In2AlGaN2As2 in Fmm2 | PBEsol | formation energy: -0.13 eV per atom
ZrW2MoN4 in P3m1 | PBEsol | formation energy: -0.74 eV per atom
Sr2ZrSnO6 in Pmm2 | PBEsol (remark: doubtful: it includes the strain energy of another functional's geometry) | formation energy: -2.87 eV per atom
InGaAs2 in Amm2 | PBE | formation energy: -0.28 eV per atom